Calculated properties

When zircon-type scandium vanadate (gap: HSE06) is calculated with the Bethe-Salpeter equation (on r2SCAN's bands), the BSE-calculated electron–hole binding energy of the lowest-lying spin-singlet exciton is 0.753 eV, the energy separation from S$_1$ to the first bright excitonic state is 338 meV, the energy difference ΔE between the first non-dark singlet state and the lowest singlet state is 318 meV and the singlet–triplet energy gap ΔE$_{ST}$ is 355.6 meV.
When As2O2Te (I4/mmm) is calculated with r2SCAN+rVV10, the density ρ is 6.58 g/cm3, the energy above the lowest-energy combination of other phases is 491 meV atom⁻¹, the cohesive energy is 3.24 eV atom⁻¹ and the Fermi-level density of states is 0.11 per eV per atom.
We ran r2SCAN with spin-orbit coupling on ZnKAs (P6$_3$/mmc) (temperature: 300, doping: 20) and found that its inertial (conductivity) effective mass at 300 K with 10²⁰ electrons/cm³ is 0.19 m0, its peak thermoelectric power factor (PF) for electrons at 300 K with a constant relaxation time of 10 fs is 1.6 μW/(cm K²), its maximum n-type power factor along the best axis at 300 K (τ = 10 fs) is 2.1 μW/(cm K²), its transport effective mass of holes for p = 10²⁰ cm⁻³ at 300 K is 0.48 m0, its (S²σ)_max for hole doping (CRTA, τ = 10 fs, T = 300 K) is 5.2 μW/(cm K²) and its (S²σ)_max for hole doping along the highest-PF axis (CRTA, τ = 10 fs, T = 300 K) is 7.8 μW/(cm K²).
We ran HSE on CaB$_2$C$_2$ (I4/mcm) and found that its ΔE$_f$ is -0.35 eV atom⁻¹.